First-principles data

When ScH3 (space group R-3c) is calculated with DFT (r2SCAN), the mean atomic volume is 11 Å3/atom.

When AuGaTe (space group R3m) is calculated with DFT (r2SCAN), the mean atomic volume is 31 Å3/atom.

We ran DFT (r2SCAN) on CsLiWO4 (space group Cc) and found that its mean atomic volume is 21 Å3/atom.

When ScRh6Ir (space group Fm-3m) is calculated with DFT (PBEsol), the mean atomic volume is 14 Å3/atom.